First-principles data

Compound	System	Theory	Remark	Result
Si(100)-(2×1), with one NH2 and one H on each dimer, and every NH2 on the same side of the row	etch step (*Si)2(*SiH)Si(NH2) + H2O(g) → (*Si)2(*SiH)Si(OH) + NH3(g) (H2O replacing NH2), 1.18 nm² cell	HSE06-D3(BJ)//r2SCAN+rVV10	r2SCAN+rVV10 missed its lab check on barriers	activation energy from the adsorbed state 0.95 eV; relative TS energy (separated reactants = 0) 0.43 eV; reverse barrier height measured from the adsorbed product state 0.98 eV
α-cristobalite SiO$_2$(101) with 4.9 Q3 silanols per nm²	etch step (*O)3Si(OH) + H2O(g) → (*O)2Si(OH)2 + *OH (H2O breaking the Si-O back bond), 1.63 nm² cell	ωB97M-V//r2SCAN+rVV10 with a CCSD(T) cluster correction	r2SCAN+rVV10 missed its lab check on barriers	activation energy from the adsorbed state 1.85 eV; transition-state energy vs. reactants at infinite separation 1.19 eV; reverse activation energy 0.78 eV